## Zn5Au4Ir (P4/mmm)
r2SCAN results
ρ: 14.30 g/cm^3
energy above the convex hull of competing phases: 3 meV atom⁻¹
cohesive energy (E_coh): 3.04 eV per atom
density of states at the Fermi level: 0.24 per eV per atom